formula & space group & case & theory & typical Nb–Nb nearest-neighbor distance [Å] & typical nearest-neighbor distance from Nb to Rh [Å] & typical Rh–Rh nearest-neighbor distance [Å] \\
\hline
Rh & Fm-3m & randomly placed Nb atoms on Rh sites, N_defects/N_sites = 2.9/100 & DFT-PBEsol & 4.18 & 2.65 & 2.66 \\